Simulation summary

SevenNet-l3i5 (machine-learned potential) gives HfRu2TiN2 [Pm] a min. optical phonon freq. at Γ (imag. as negative) of 85.12 cm-1. SevenNet-0 (machine-learned potential) predicts that TiHfMn4 [P-3m1] has a min. optical phonon freq. at Γ (imag. as negative) of 65.73 cm-1. SevenNet-l3i5 (machine-learned potential) gives TiZnIn2 [P4/mmm] a min. optical phonon freq. at Γ (imag. as negative) of 81.56 cm-1. HISS gives CsVCl6 [F-43m] a min. optical phonon freq. at Γ (imag. as negative) of 34.87 cm-1. PET-OMat-S (machine-learned potential) gives TaTi3Si2 [Fmm2] a min. optical phonon freq. at Γ (imag. as negative) of 121.9 cm-1. PET-OMat-S (machine-learned potential) gives Ca5Ga4Pb [P4/mmm] (remark: doubtful: it relaxed to a cell whose proportions differ from the given one's by over 8%) a min. optical phonon freq. at Γ (imag. as negative) of 40.08 cm-1. r²SCAN predicts that CaPt2AlSn [P4/nmm] has a min. optical phonon freq. at Γ (imag. as negative) of 43.60 cm-1. GGA-PBEsol predicts that Fe14AlGa [Cmmm] has a min. optical phonon freq. at Γ (imag. as negative) of 90.56 cm-1. GGA-PBEsol predicts that MgPd2Ag [F-43m] has a min. optical phonon freq. at Γ (imag. as negative) of 120.3 cm-1. GGA-PBEsol predicts that Sc3TiSn2N2 [P3m1] has a min. optical phonon freq. at Γ (imag. as negative) of 65.10 cm-1. PET-OMat-S (machine-learned potential) gives Ca2RuRhO6 [C2/m] a min. optical phonon freq. at Γ (imag. as negative) of 110.5 cm-1. EAM (force field) gives Co3Ni2 [P-3m1] a min. optical phonon freq. at Γ (imag. as negative) of 41.73 cm-1. PET-OMAD-S (machine-learned potential) predicts that Cd2Mg3S3Se2 [Imm2] has a min. optical phonon freq. at Γ (imag. as negative) of 35.73 cm-1. MACE-MPA-0 (machine-learned potential) predicts that ScAuLiAl [F-43m] has a min. optical phonon freq. at Γ (imag. as negative) of 150.9 cm-1. GGA-PBEsol predicts that Ag2TcFCl5 [I4mm] has a min. optical phonon freq. at Γ (imag. as negative) of -135.7 cm-1. GGA-PBEsol predicts that InGaCdO4 [R3m] has a min. optical phonon freq. at Γ (imag. as negative) of 64.19 cm-1. PET-OMat-S (machine-learned potential) gives NiSn2P3 [Cm] a min. optical phonon freq. at Γ (imag. as negative) of 50.58 cm-1. GGA-PBEsol predicts that BaPdSn2 [Cmcm] has a min. optical phonon freq. at Γ (imag. as negative) of 43.20 cm-1. SevenNet-l3i5 (machine-learned potential) gives MnFeGa [Pnma] a min. optical phonon freq. at Γ (imag. as negative) of 38.81 cm-1. MACE-MPA-0 (machine-learned potential) predicts that Fe6PtPdAg2 [P4mm] has a min. optical phonon freq. at Γ (imag. as negative) of 44.25 cm-1. r²SCAN predicts that Sc3Tl [Pm-3m] has a min. optical phonon freq. at Γ (imag. as negative) of 116.7 cm-1. GFN1-xTB (tight binding) predicts that Ag8Sn [I4/mmm] has a min. optical phonon freq. at Γ (imag. as negative) of 82.12 cm-1. PET-OMAD-S+D3(BJ) (machine-learned potential) gives Ag2Zn2AlGaSe6 [P1] a min. optical phonon freq. at Γ (imag. as negative) of 32.82 cm-1. PET-OMat-S (machine-learned potential) predicts that CoPt2PdSi4 [Pm] has a min. optical phonon freq. at Γ (imag. as negative) of 58.66 cm-1. PET-OMat-S (machine-learned potential) gives AuAg5Sn6 [P-3m1] a min. optical phonon freq. at Γ (imag. as negative) of 26.25 cm-1. PET-OMAD-S (machine-learned potential) predicts that Ba2ZnP2 [Cmc21] has a min. optical phonon freq. at Γ (imag. as negative) of 55.16 cm-1. MACE-MPA-0 (machine-learned potential) predicts that SrSbO3 [C2/m] has a min. optical phonon freq. at Γ (imag. as negative) of 69.17 cm-1. SevenNet-l3i5 (machine-learned potential) gives NbCoSi [F-43m] a min. optical phonon freq. at Γ (imag. as negative) of 216.6 cm-1. GGA-PBEsol gives lanthanum pyrosilicate [C2/m] a min. optical phonon freq. at Γ (imag. as negative) of 49.48 cm-1. GGA-PBEsol gives SrCu2O2 [I4_1/amd] a min. optical phonon freq. at Γ (imag. as negative) of 51.96 cm-1, a mean clamped-ion dielectric constant of 6.201 and an orientationally averaged refractive index in the long-wavelength limit of 2.490. PET-OMat-S (machine-learned potential) predicts that Ti6RuRh [I4/mmm] has a min. optical phonon freq. at Γ (imag. as negative) of 136.8 cm-1. rVV10 gives Ge2SSe3 [Cm] a min. optical phonon freq. at Γ (imag. as negative) of 59.49 cm-1.